{"compound": "clean C54-TiSi₂(001) with adsorbed NbCl₅", "system": "non-dissociative adsorption, θ = 0.64 nm⁻²", "method": "r2SCAN+rVV10", "remark": "the thin slab distorts; the surface is metastable, as it has a lower form", "surface distortion energy [eV]": 0.55, "energy cost of distorting the adsorbate from its free geometry to its adsorbed geometry [eV]": 3.66, "interaction energy of adsorbate and substrate frozen in their adsorbed geometries [eV]": -10.01, "non-local dispersion part of the adsorption energy [eV]": -0.68, "ΔE_ZPE on adsorption [eV]": 0.01, "ω_max of the adsorbate (harmonic) [cm⁻¹]": 418}
{"compound": "α-cristobalite SiO₂(101) slab terminated by 2.4 Me3SiO and 2.4 OH groups per nm² of surface", "system": "surface Si atom (bonded to O and 2 C, and to O of the adsorbate; 1.4 Å below the adsorbate-free surface's top heavy atom) beside reacted acetylacetone (enol) (turned into C6H11O2 (with CH3 from the slab, on Si)), surface coverage 0.61 nm⁻²", "method": "r2SCAN on r2SCAN+rVV10 geometries", "remark": "one of several forms of this termination; other products may be lower", "ground-state Bader charge of Si [e]": 3.00, "QTAIM charge of Si in the presence of the core hole, including the hole's charge [e]": 2.58}
{"compound": "a-HfO₂ (6.7 OH/nm²)", "system": "band of the bend of OH bonded to two Hf (the 3rd highest in wavenumber of 5 such; 3 modes per cell), cell area 1.2 nm²", "method": "r2SCAN+rVV10", "remark": "such values missed their lab check in r2SCAN+rVV10; one small patch, and a learned potential made the glass", "lowest harmonic normal-mode frequency within the band [cm⁻¹]": 783, "maximum harmonic wavenumber among the band's modes [cm⁻¹]": 825, "harmonic vibrational wavenumber for light polarised along the surface normal [cm⁻¹]": 796, "IR frequency in the harmonic approximation, with the E-field along the surface [cm⁻¹]": 801}
{"compound": "amorphous Si3N4 with 4.3 NH2 and 4.3 NH per nm²", "system": "bis(ethylcyclopentadienyl)ruthenium adsorbed on a full inhibitor layer of benzoic acid (bound by PhCOOH + NH2* → C7H5O2* + NH3; 4.3 per nm²), less one molecule per cell,, 1.16 nm² cell", "method": "transition-state theory on HSE06-D3(BJ)//r2SCAN+rVV10", "remark": "not checked against measurements; one patch of a glass that a learned potential made; the slab has a lower form; with estimated vibrations", "Arrhenius parameter E_a of molecular desorption at 250 °C [eV]": 0.72, "log10[k_des,mol (s⁻¹)] at 150 °C": 9.6, "log10[k_des,mol (s⁻¹)] at 250 °C": 11.3, "log10[k_des,mol (s⁻¹)] at 350 °C": 12.4}